Calculated properties

According to HSE06, a C–Al defect pair (C_i–Al_C) in diamond (C) (charge -2, spin 1/2, about Cs symmetry, nucleus: C with 4 C at 1.44 to 1.58 Å, 2.22 Å from the atom with the most spin, mean of 2 alike) has an isotropic ¹³C hyperfine coupling a of 69.0 MHz, an axial ¹³C hyperfine coupling b (A∥ = a + 2b) of 5.30 MHz, a net spin on the atom (in its Voronoi cell) of 0.040 electrons, a net s spin on the atom (in its PAW sphere) of 0.010 electrons and a net p spin on the atom (in its PAW sphere) of 0.024 electrons. According to HSE06, a F–Cl defect pair (F_i–Cl_C) in 4H-SiC (4H polytype, charge -1, spin 1/2, on the hexagonal site of C, about C1 symmetry, nucleus: C with 4 Si at 1.87 to 1.89 Å, 4.39 Å from the atom with the most spin) has an isotropic ¹³C hyperfine coupling a of 20.2 MHz, an axial ¹³C hyperfine coupling b (A∥ = a + 2b) of 1.58 MHz, a net spin on the atom (in its Voronoi cell) of 0.016 electrons, a net s spin on the atom (in its PAW sphere) of 0.003 electrons and a net p spin on the atom (in its PAW sphere) of 0.008 electrons.